Task: estimate the HSE06 + one-dimensional multiphonon theory result for a substitutional osmium impurity at the zirconium site (OsZr) in monoclinic zirconia (No. 14) (spin state with total moment 0 μB for defect charge -2 and 1 μB for defect charge -3, metastable form of the defect at charge -2) (remark: a lower electronic state was found; one charge is never the lowest (negative U); such values missed their lab check badly, and real capture can be far faster).
Answer: direct multiphonon-emission cross section for conduction-band electron capture at 300 K, q = -2 1.5e-19 cm², direct multiphonon-emission cross section for conduction-band electron capture at 150 K, q = -2 5.3e-21 cm², direct multiphonon-emission cross section for conduction-band electron capture at 450 K, q = -2 9.3e-19 cm², direct multiphonon rate coefficient for electron capture at T = 300 K into the defect with initial charge q = -2 1e-12 cm³/s and thermal activation energy of σn near 300 K, electron capture at q = -2 0.12 eV